DFT results

Compound  Symmetry  System  experimental value  Theory  Result
rhombohedral NaGaO₂  No. 166  -  -  HSE  absorption edge at α = 10 μm⁻¹ 3.473 eV; power reflection coefficient at 589 nm 10.70 %; n at 589 nm 1.972; extinction coefficient k at 589 nm 0.000; n at 193 nm 1.819; extinction coefficient k at 193 nm 0.488
tetragonal Ba₂AuInO₄  No. 123  -  -  SCAN  absorption edge at α = 10 μm⁻¹ 3.684 eV; power reflection coefficient at 589 nm 15.35 %; n at 589 nm 2.288; extinction coefficient k at 589 nm 0.000; n at 193 nm 1.918; extinction coefficient k at 193 nm 0.985
tetragonal CsRbMgSe₂  No. 119  -  -  HSE12  absorption edge at α = 10 μm⁻¹ 3.384 eV; power reflection coefficient at 589 nm 13.61 %; n at 589 nm 2.169; extinction coefficient k at 589 nm 0.000; n at 193 nm 1.506; extinction coefficient k at 193 nm 1.177
Mg5CdO6  P-6m2  on the lattice of Mg5ZnO6  -  r²SCAN  absorption edge at α = 10 μm⁻¹ 5.371 eV; power reflection coefficient at 589 nm 8.198 %; n at 589 nm 1.802; extinction coefficient k at 589 nm 0.001; n at 193 nm 1.863; extinction coefficient k at 193 nm 0.316
GaSb2O4Br  P4/mmm  -  -  HSE  absorption edge at α = 10 μm⁻¹ 3.831 eV; power reflection coefficient at 589 nm 17.36 %; n at 589 nm 2.429; extinction coefficient k at 589 nm 0.000; n at 193 nm 2.784; extinction coefficient k at 193 nm 2.074
orthorhombic Be₄TeO₃  No. 38  -  -  r²SCAN  absorption edge at α = 10 μm⁻¹ 4.270 eV; power reflection coefficient at 589 nm 16.36 %; n at 589 nm 2.338; extinction coefficient k at 589 nm 0.198; n at 193 nm 2.468; extinction coefficient k at 193 nm 1.411
tetragonal CaBiO₂I  No. 107  -  -  rMGGAC  absorption edge at α = 10 μm⁻¹ 3.564 eV; power reflection coefficient at 589 nm 15.11 %; n at 589 nm 2.272; extinction coefficient k at 589 nm 0.000; n at 193 nm 2.552; extinction coefficient k at 193 nm 1.326
beta-BeO  -  -  BeO (bromellite (wurtzite type), P63mc): refractive index 1.719 (at 589 nm)  r²SCAN  absorption edge at α = 10 μm⁻¹ 8.805 eV; power reflection coefficient at 589 nm 6.315 %; n at 589 nm 1.671; extinction coefficient k at 589 nm 0.000; n at 193 nm 1.799; extinction coefficient k at 193 nm 0.000
YSeCl  F-43m  -  -  evGW@r2SCAN  absorption edge at α = 10 μm⁻¹ 4.916 eV; power reflection coefficient at 589 nm 14.87 %; n at 589 nm 2.255; extinction coefficient k at 589 nm 0.000; n at 193 nm 2.823; extinction coefficient k at 193 nm 1.661
orthorhombic B₅N₃P₂  No. 44  -  -  mBEEF  absorption edge at α = 10 μm⁻¹ 4.000 eV; power reflection coefficient at 589 nm 21.81 %; n at 589 nm 2.752; extinction coefficient k at 589 nm 0.005; n at 193 nm 3.286; extinction coefficient k at 193 nm 1.182
tetragonal KInF₂Cl₂  No. 123  -  -  mBJ  absorption edge at α = 10 μm⁻¹ 7.097 eV; power reflection coefficient at 589 nm 3.441 %; n at 589 nm 1.456; extinction coefficient k at 589 nm 0.000; n at 193 nm 1.679; extinction coefficient k at 193 nm 0.051
NaAuF2  P63/mmc  -  -  r²SCAN  absorption edge at α = 10 μm⁻¹ 2.354 eV; n at 589 nm 2.428; n at 193 nm 1.454; extinction coefficient k at 193 nm 0.687